With HISS, we obtain for Al2O3/In0.5Ga0.5As(110) interface with a nearby oxygen vacancy (0.8 Å into the amorphous Al2O3 from interface 2, the lower (110) face of In0.5Ga0.5As against Al2O3, at a site bonded to 2 Al + 1 Ga) (remark: one site in one model; one charge is only metastable; includes a wider rearrangement of the stack; the same calculation in HSE06 missed its lab check) a trap energy ET − EV for the 0/-1 transition, with respect to the In0.5Ga0.5As valence band of 0.91 eV.